Calculated properties

Crystal	Space group	Case	Theory	Remark	Result
alpha-quartz SiO2	P3221	H on O's site	r²SCAN with HSE06 band edges	the host's gap may be too narrow; the carriers probably lie mostly on the host's atoms; this method missed its lab check	E(+1/0) - E<sub>VBM</sub> 4.92 eV; E<sub>CBM</sub> - E(+1/0) 2.88 eV; E(0/-1) - E<sub>VBM</sub> 5.36 eV; E<sub>CBM</sub> - E(0/-1) 2.43 eV
CHNC/Ru(10-11) adsorption system	-	-	rev-vdW-DF2	this method missed its lab check	formation energy taking CH<sub>4</sub>(g), NH<sub>3</sub>(g) and H<sub>2</sub>(g) as reference states 2.57 eV
bare Cu(111)	-	reaction SiMe2(nBu)(NMe2) → C8H20NSi* + H* (by C-H scission; SiMe2(nBu)(NMe2) = butyl(dimethylamino)dimethylsilane), 1.48 nm² cell, gas at 10 Pa	transition-state theory on optB88-vdW//r²SCAN+rVV10	r2SCAN+rVV10 missed its lab check on sticking probabilities; a lower path may exist	k<sub>B</sub> T² d ln k/dT for the reaction from the adsorbed state at 250 °C 1.25 eV; log10 of the forward rate constant from the adsorbed state (s⁻¹) at 250 °C -0.1; log10(k_−1/s⁻¹) for the reverse step at 250 °C 6.2; lg of the reactive collision probability at the surface at 250 °C -8.8
free-standing monolayer 1H-MoS<sub>2</sub> at 4% biaxial tension with two S vacancies, one in each face and as close as possible, plus one adsorbed Ir atom	-	-	rev-vdW-DF2 on r²SCAN+rVV10 geometries	the same calculation in r2SCAN+rVV10 missed its lab check	binding energy at the most stable site, relative to the free atom (positive = bound) 7.01 eV; transition-state energy for penetration relative to the free atom -6.62 eV; energy change from an adatom on the pristine sheet to the most stable site -3.28 eV; E<sub>TS</sub> for penetration vs. adatom on the pristine sheet -2.89 eV
bare NiAl(110)	-	-	r²SCAN+rVV10	-	WF 4.87 eV
h-BN	-	O<sub>N</sub> center, at the measured lattice, charge 0, spin 1/2, about Cs symmetry, nucleus: N with 3 B at 1.43 to 1.46 Å, 2.91 Å from the atom with the most spin, mean of 2 alike	HSE	-	principal component of A(¹⁴N) with the smallest absolute value 0.51 MHz; ¹⁴N HFC principal value A<sub>ii</sub> (second largest in magnitude) 0.72 MHz; ¹⁴N HFC tensor principal value of greatest magnitude 1.00 MHz; part of the ¹⁴N hyperfine constant a<sub>iso</sub> due to core-electron spin polarization -0.02 MHz
intact In–O bond close to the interface between amorphous SiO<sub>2</sub> and the amorphous InGaZnO<sub>4</sub> beneath it (model 2)	-	0.4 Å into the amorphous SiO2 from interface 1, total charge 0, reaction: In-O + H2O → In-OH + H-O	HSE06 + transition-state theory with a kT/h prefactor	one path at one site in one model; the bonds that change differ from those named; an end point may not be fully relaxed; may include a change elsewhere in the stack; not checked against measurements	log10(k<sub>reverse</sub> [s⁻¹]) at 125 °C, incl. ZPE 10.7; log10(k<sub>reverse</sub> [s⁻¹]) at 400 °C, incl. ZPE 11.8
amorphous InGaZnO4	-	O atom (bonded to 1 In, 1 Ga and 2 Zn at 1.95 to 2.17 Å), defect-free, quenched sample 7	r²SCAN with semicore states	such values missed their lab check; a learned potential made the glass	¹⁷O QCC (C_Q) 1.79 MHz
Ni2Si	Pnma	interstitial O, most stable site, O next to 2 Si and 4 Ni, O taken from O2 gas	PBEsol on rescaled r²SCAN geometries	not checked against measurements	dissolution energy neglecting zero-point vibrations 0.09 eV; solution energy including r2SCAN zero-point energy 0.11 eV
corundum (Al<sub>2</sub>O<sub>3</sub>)	-	Ta<sub>i</sub> center	HSE	a lower state may be missing; the guest may have taken a host atom's site; spin-orbit coupling matters here, and is left out; less sure for a partly filled d or f shell; an unsure finite-size correction; the host's gap may be too narrow; this method missed its lab check	E<sub>CBM</sub> - E(+5/+4) 4.98 eV
bare Mo(110)	-	reaction Mo(NtBu)2(NMe2)2 → Mo(NtBu)(NMe2)2* + NtBu* (Mo(NtBu)2(NMe2)2 = bis(tert-butylimido)bis(dimethylamido)molybdenum) at a full inhibitor layer of aniline (bound by aniline → C6H6N* + ½ H2; 2.6 per nm²), 1.54 nm² cell	optB88-vdW//r²SCAN+rVV10	not checked against measurements; from a constrained structure, not a true saddle; its electronic state is in doubt	TS energy relative to separated reactants 6.22 eV; E<sub>a</sub> from the adsorbed state 7.31 eV; inhibitor-induced shift in transition-state energy (inhibited minus uninhibited surface, each at its best site) 10.44 eV
unsupported (101) nanosheet comprising 8 cationic layers of m-HfO<sub>2</sub> (P21/c)	-	no adsorbates	HSE06 on r²SCAN+rVV10 geometries	not checked against measurements; the k-mesh can miss a band edge	two-surface average ionization energy (IE) 7.08 eV; mean of the top- and bottom-surface EAs 1.58 eV; computed E<sub>gap</sub> (counting any surface states) 5.50 eV
gaseous RuI(CO)3	-	name: tricarbonyliodoruthenium	r²SCAN-D4//ωB97X-D3(BJ)	not checked against measurements	vertical ionization energy 8.46 eV; adiabatic ionisation energy 7.75 eV; adiabatic electron affinity E<sub>ea</sub> 3.02 eV
Al(111) with its terrace covered by 3.6 H per nm²	-	etch step *AlH2 + *H → AlH3(g) (the Al is an adatom, and takes H from the terrace), in-plane supercell area: 1.10 nm2	rev-vdW-DF2//r²SCAN+rVV10	not checked against measurements	overall reaction energy to the desorbed products 0.64 eV; E<sub>rxn</sub> to the adsorbed product state -0.44 eV; desorption energy (E<sub>des</sub>) of the gas-phase product 1.08 eV; energy of reaction forming the adsorbed product, lowest-energy structure found -0.53 eV; E<sub>des</sub> (from the most stable adsorbed form found) 1.17 eV
otherwise H-covered Si(001)-2×1	-	reaction Si2H6(g) → SiH3* + SiH3* (dissociative adsorption; SiH3 goes to the Si atom and SiH3 to the Ge atom) at the two atoms of one dimer (bare Si and bare Ge), 2.36 nm² cell	HSE06-D3(BJ)//r²SCAN+rVV10	not checked against measurements	adsorption energy of the reactant before it reacts (negative values mean binding) -0.70 eV; energy change on going from the separated reactants to the product -2.60 eV
reactant complex of the gas-phase abstraction Ru(C2H5)Cp(CO)2 + H → Ru(CH3CH)Cp(CO)2 + H2	-	multiplicity = 2	PBE0-D3(BJ)//ωB97X-D3(BJ)	not checked against measurements	H − H(separated reactants) at 298 K -1.1 kJ mol⁻¹